- w-AlN, gallium–vacancy defect pair (GaAl–VAl), charge -2, spin 1/2, about Cs symmetry, nucleus: Al with 4 N at 1.88 to 1.90 Å, 4.6 Å from the atom with the most spin, mean of 2 alike: DD-PBE0 on HSE06 geometries (remark: the isotropic part lacks core polarization) isotropic ²⁷Al hyperfine coupling a 1.19 MHz, axial ²⁷Al hyperfine coupling b (A∥ = a + 2b) 1.07 MHz